Simulation summary

| compound | symmetry | method | result |
|---|---|---|---|
| SrNp2F11 | Ibam | r²SCAN | magnetic moment 0.18 μB per atom |
| Bi2NiSbO8 | Cmmm | r2SCAN+U | formation energy -1.24 eV per atom |
| K2Tl3InCl6 | C2/m | r2SCAN+rVV10 | mean Bader basin volume (K) 21.0 Å³; mean Bader basin volume (Tl) 32.4 Å³; mean Bader basin volume (In) 30.8 Å³; mean Bader basin volume (Cl) 34.6 Å³ |
| Ba6AsSe2Cl3 | C2/m | r2SCAN+rVV10 | formation energy -2.24 eV per atom |
| C12H18Au2CuN6 | P21 | r2SCAN+rVV10 | elastic constant (C11) 26.2 GPa; elastic constant (C12) 14.3 GPa; elastic constant (C13) 11.8 GPa; elastic constant (C22) 20.1 GPa; elastic constant (C23) 9.4 GPa; elastic constant (C33) 11.4 GPa |
| MgZr2Rh2 | P4/mbm | r²SCAN | shear modulus 39.0 GPa; Young's modulus 107 GPa; Poisson ratio 0.37; density 7.32 g/cm³; hydrostatic bulk modulus 135 GPa; universal anisotropy index 0.29 |
| Mo4Zn5 | I4/mmm | r²SCAN | interband ε2 (0.5 eV) 44; interband ε2 (0.75 eV) 36; interband ε2 (1 eV) 34; interband ε2 (1.25 eV) 32; interband ε2 (1.5 eV) 32; interband ε2 (2 eV) 23 |
| Mn3Rh13 | Amm2 | r²SCAN | bulk modulus 231 GPa |
| Cs4CaCl6 | R-3c | HSE | calculated band gap 6.36 eV |
| GaTeSe2 | P1 | r2SCAN+rVV10 | mean Bader basin volume (Ga) 14.9 Å³; mean Bader basin volume (Te) 33.0 Å³; mean Bader basin volume (Se) 33.7 Å³ |
| Mg5Pt2Ag | Pbam | r²SCAN | permittivity at 633 nm (ε1) -20; permittivity at 633 nm (ε2) 9.1 |
| Ti4AlGeC2 | P-6m2 | r²SCAN | mean Bader basin volume (Ti) 9.7 Å³; mean Bader basin volume (Al) 22.5 Å³; mean Bader basin volume (Ge) 21.5 Å³; mean Bader basin volume (C) 13.0 Å³ |